DFT results

Compound & Space group & Theory & Result & experimental value \\
\hline
MgO & - & rev-vdW-DF2 & TO phonon at Γ 382 cm⁻¹ & zone-centre TO phonon 403 cm⁻¹ (infrared absorption maximum) \\
ZrI3 & Pmmn & optB88-vdW & formation energy -0.98 eV per atom & ZrI3 (phase not stated): formation enthalpy -397.48 kJ/mol (298 K) \\